Computed values

BeCd3TeSe3 (R3m) / GLLB-SC / mean electron effective mass: 0.14 electron masses
BaVAsO6 (P-31c) / DFT (PBEsol) / mean electron effective mass: 1.01 electron masses
Cs2BaPb2Te4 (C2/m) / DFT (r2SCAN) / mean electron effective mass: 0.30 electron masses
BeCd3S2Se2 (R3m) / DFT (PBEsol) / mean electron effective mass: 0.11 electron masses